Calculated properties

Zn3InAlO6 [R3m, no. 160] by r2SCAN+D3(BJ) → hole mass (harmonic mean over directions) 1.178 m_e